hydroxylated monoclinic HfO₂(001) surface (7.6 bridging OH/nm²), C atom (in C6H16HfN2; bonded to 3 H and C; one of 2 alike) of the adsorbed product of the step O-H* + O-Hf(NEtMe)3* → (O)2Hf(NEtMe)2* + HNEtMe (earlier: Hf(NEtMe)4 binds at O-H and loses NEtMe as HNEtMe), areal coverage of 0.95 per square nanometer | PBEsol ΔSCF on r2SCAN+rVV10 geometries (remark: its lab check passed, but had no case like this; the product may have lower forms) | C 1s BE (vs. E_vac of the adsorbate-free surface, one-point calibration to experiment) 289.49 eV
clean C54 TiSi₂(001) surface, C atom (bonded to 2 H, C and S) of intact adsorbed BuSH, areal coverage of 0.64 per square nanometer | RPBE ΔSCF on r2SCAN+rVV10 geometries (remark: its lab check passed, but had no case like this; the thin slab distorts; the surface is metastable, as it has a lower form) | EB(C 1s) (EF = 0, calibrated to one experimental line) 285.67 eV
amorphous Al₂O₃ surface with OH at an areal density of 7.2 nm⁻², C atom (bonded to H and 2 C) of intact adsorbed hexafluoroacetylacetone (enol), areal coverage of 0.90 per square nanometer | HSE06 ΔSCF on r2SCAN+rVV10 geometries (remark: its lab check passed, but had no case like this; one small patch, and a learned potential made the glass; the surface is metastable, as it has a lower form; less sure, as electrons probably drifted into a level that the hole pulls down) | C 1s BE (vs. E_vac of the adsorbate-free surface, one-point calibration to experiment) 290.63 eV
bare Mo(110) slab, C atom (bonded to 2 C and S, and to Mo of the surface) of intact adsorbed PhSH, areal coverage of 0.89 per square nanometer | r2SCAN ΔSCF on r2SCAN+rVV10 geometries (remark: its lab check passed, but had no case like this; at best metastable, as a reacted form is lower) | EB(C 1s) (EF = 0, calibrated to one experimental line) 284.74 eV
bare Ir(111) slab, C atom (in C3H9AlN; bonded to 3 H and N; one of 3 alike) of reacted AlH3(NMe3) (split into C3H9AlN (on Ir) and 3 × H (on Ir)), areal coverage of 0.98 per square nanometer | RPBE ΔSCF on r2SCAN+rVV10 geometries (remark: its lab check passed, but had no case like this; other products may be lower; the hole is probably overscreened in this small cell; a charge-transfer final state, so the main line may lie higher) | EB(C 1s) (EF = 0, calibrated to one experimental line) 287.60 eV
(2×1)-reconstructed Si(100) surface with each dimer atom capped by one H, C atom (in C2H4O2; bonded to 3 H and C) of reacted acetic acid (inserted into a surface Si-Si bond), areal coverage of 0.85 per square nanometer | r2SCAN ΔSCF on r2SCAN+rVV10 geometries (remark: other products may be lower) | C 1s BE (vs. E_vac of the adsorbate-free surface, one-point calibration to experiment) 289.70 eV
amorphous SiO2 with 4.1 OH per nm², C atom (in C2H5; bonded to 3 H and C) of reacted AlEt3 (split into C4H10Al (on O) and C2H5 (on Si)), coverage 0.69 per nm² | HSE06 ΔSCF on r2SCAN+rVV10 geometries (remark: its lab check passed, but had no case like this; one small patch, and a learned potential made the glass; the surface is metastable, as it has a lower form; other products may be lower) | C 1s BE (vs. E_vac of the adsorbate-free surface, one-point calibration to experiment) 289.80 eV
clean (0001) surface of hexagonal La₂O₃, C atom (in C2H6N; bonded to 3 H and N, and to La of the surface) of the adsorbed product of the step SiMe3(NMe2) → SiMe3* + NMe2*, areal coverage of 0.83 per square nanometer | PBEsol ΔSCF on r2SCAN+rVV10 geometries (remark: its lab check passed, but had no case like this; the product may have lower forms; a little less sure, as it converged slowly) | C 1s BE (vs. E_vac of the adsorbate-free surface, one-point calibration to experiment) 290.24 eV
bare W(110) slab, C atom (in C3H7Si; bonded to 3 H and C) of reacted Si(nPr)Cl3 (split into C3H7Si (on W) and 3 × Cl (on W)), areal coverage of 0.88 per square nanometer | RPBE ΔSCF on r2SCAN+rVV10 geometries (remark: its lab check passed, but had no case like this; other products may be lower; a charge-transfer final state, so the main line may lie higher) | EB(C 1s) (EF = 0, calibrated to one experimental line) 284.59 eV
Si₀.₅Ge₀.₅(100)-(2×1) slab whose dimer atoms each carry one H, C atom (in C5H13AlO; bonded to 3 H and C; one of 2 alike) of reacted AlMe2(OiPr) (inserted into a surface Ge-Si bond), areal coverage of 0.82 per square nanometer | HSE06 ΔSCF on r2SCAN+rVV10 geometries (remark: its lab check passed, but had no case like this; one random arrangement of the alloy; other products may be lower) | C 1s BE (vs. E_vac of the adsorbate-free surface, one-point calibration to experiment) 289.92 eV
bare Ru(0001) slab, C atom (in C6H14NSi; bonded to 3 H and C; one of 4 alike) of reacted SiH3(NiPr2) (split into C6H14NSi (on Ru) and 3 × H (on Ru)), areal coverage of 0.99 per square nanometer | RPBE ΔSCF on r2SCAN+rVV10 geometries (remark: its lab check passed, but had no case like this; other products may be lower; the hole is probably overscreened in this small cell; a charge-transfer final state, so the main line may lie higher) | EB(C 1s) (EF = 0, calibrated to one experimental line) 284.66 eV
pristine RuAl(110), C atom (bonded to 2 H and C, and to 2 Ru of the surface; one of 2 alike) of intact adsorbed (2,4-dimethylpentadienyl)(ethylcyclopentadienyl)ruthenium, areal coverage of 1.00 per square nanometer | PBEsol ΔSCF on r2SCAN+rVV10 geometries (remark: its lab check passed, but had no case like this; partly dissociated, with a bond stretched by over 18%) | EB(C 1s) (EF = 0, calibrated to one experimental line) 284.33 eV
bare amorphous InGaZnO4, C atom (in C6H15InN; bonded to 2 H and 2 C) of reacted (3-dimethylaminopropyl)dimethylindium (split into C6H15InN (on O) and CH3 (on In)), coverage 0.86 per nm² | PBEsol ΔSCF on r2SCAN+rVV10 geometries (remark: its lab check passed, but had no case like this; one small patch, and a learned potential made the glass; other products may be lower) | C 1s BE (vs. E_vac of the adsorbate-free surface, one-point calibration to experiment) 290.80 eV
pristine NiAl(110), C atom (bonded to 3 H and N; one of 8 alike) of intact adsorbed Hf(NMe2)4, areal coverage of 1.08 per square nanometer | PBEsol ΔSCF on r2SCAN+rVV10 geometries (remark: its lab check passed, but had no case like this) | EB(C 1s) (EF = 0, calibrated to one experimental line) 285.31 eV
gaseous triisopropoxyborane (B(OiPr)3), C atom (bonded to 3 H and C; one of 6 alike), isolated molecule | PBEsol ΔSCF on r2SCAN+rVV10 geometries | C 1s photoelectron peak position on a vacuum-referenced binding-energy scale calibrated with one experimental line 290.32 eV | ΔBE(C 1s) vs. gas-phase CH₄ (reference C bonded to 4 H) -0.52 eV